* face-centered cubic Pd, (111) surface, thickness t = 4.5 Å: DFT (PBEsol) surface formation energy 1.70 J/m^2 [measured: Pd (fcc, Fm-3m): mean surface energy 2.1 J/m²]
* PdSbTe [#198], (001) surface, thickness t = 10.0 Å: DFT-LDA (remark: doubtful: it includes the strain energy of another functional's geometry) surface formation energy 0.68 J/m^2
* cubic GaP, (110) surface, thickness t = 3.8 Å: PBE+D4 (remark: doubtful: it includes the strain energy of another functional's geometry) surface formation energy 0.89 J/m^2 [measured: surface energy 1.5 J/m² (single crystal, (110) face, indentation bend fracture)]
* wurtzite AlP [P63mc], (10-10) surface, 13.4 Å film: PET-OMAD-S (machine-learned potential) surface formation energy 0.90 J/m^2
* MgCdO$_{2}$ [#123], (110) surface, thickness t = 6.9 Å: PET-OMAD-S (machine-learned potential) surface formation energy 0.59 J/m^2
* ZnSiN2 [R3m], (11-20) surface, 9.2 Å film: DFT (PBEsol) surface formation energy 1.22 J/m^2
* cubic ZrN, (001) surface, thickness t = 13.8 Å: PET-OMAD-S (machine-learned potential) surface formation energy 1.43 J/m^2
* tetragonal CsScF4 (100) surface [I-4m2], 16.2 Å film: optB88-vdW (remark: doubtful: it includes the strain energy of another functional's geometry) surface formation energy 0.10 J/m^2
* Sc3InN4 [R-3m], (11-20) surface, 6.4 Å film: WC (remark: doubtful: it includes the strain energy of another functional's geometry) surface formation energy 2.46 J/m^2
* PdZn [#166], (11-20) surface, thickness t = 8.5 Å: DFT (PBEsol) (remark: doubtful: it includes the strain energy of another functional's geometry) surface formation energy 1.52 J/m^2
* CoCuSi$_{4}$ [#166], (11-20) surface, thickness t = 3.9 Å: DFT (PBE) (remark: doubtful: it includes the strain energy of another functional's geometry) surface formation energy 1.15 J/m^2
* B20 CoSi [P213], (001) surface, 8.9 Å film: DFT (PBEsol) (remark: doubtful: it includes the strain energy of another functional's geometry) surface formation energy 2.27 J/m^2